Calculations on a surface Rh atom (bonded to 9 Rh, and to Si of the adsorbate; 0.1 Å above the adsorbate-free surface's top heavy atom; one of 3 alike) beside the adsorbed product of the step SiMe3* → SiMe2* + Me* (earlier: SiMe3(NMe2) dissociates at its bond to NMe2) on uncovered (111) face of rhodium (surface coverage 1.01 nm⁻²) with r2SCAN+rVV10 (remark: the product may have lower forms) yield a d_min(Rh–Rh) of 2.65 Å, a longest Rh–Rh bond length of 2.74 Å and a Rh(surface)-Si(adsorbate) bond distance of 2.32 Å.